Sr2MgPb3 (Cm) by MACE-MPA-0 (machine-learned potential) (remark: without LO-TO splitting) → highest Γ-point phonon frequency 197 cm-1
CBr2O4 (Pna21) by rVV10 (remark: without LO-TO splitting) → highest Γ-point phonon frequency 1520 cm-1
Co5Zn3 (Cmmm) by MACE-MPA-0 (machine-learned potential) (remark: without LO-TO splitting) → highest Γ-point phonon frequency 258 cm-1
Ti2InTe4 (P2/m) by MACE-MPA-0 (machine-learned potential) (remark: without LO-TO splitting) → highest Γ-point phonon frequency 249 cm-1
B3AlP3As (Pmm2) by PET-MAD-S 1.6 (machine-learned potential) (remark: without LO-TO splitting) → highest Γ-point phonon frequency 766 cm-1
Ag5CuO2Te (P4/mmm) by MACE-MPA-0 (machine-learned potential) (remark: without LO-TO splitting) → highest Γ-point phonon frequency 561 cm-1
SrNiCuZn (R3m) by MACE-MPA-0 (machine-learned potential) (remark: without LO-TO splitting) → highest Γ-point phonon frequency 214 cm-1
C4H3BrN2 (P2_1/c), under 4 GPa pressure by rVV10 (remark: without LO-TO splitting) → highest Γ-point phonon frequency 3125 cm-1
CoTaMo4 (Cmmm) by EAM (force field) (remark: without LO-TO splitting) → highest Γ-point phonon frequency 271 cm-1
FeNi5Al2 (I4/mmm) by DFT-PBEsol (remark: without LO-TO splitting) → highest Γ-point phonon frequency 380 cm-1
V6CrGe (Pm-3) by MACE-MPA-0 (machine-learned potential) (remark: without LO-TO splitting) → highest Γ-point phonon frequency 181 cm-1
Ta2TiMo5 (I4/mmm) by DFT-PBEsol (remark: without LO-TO splitting) → highest Γ-point phonon frequency 298 cm-1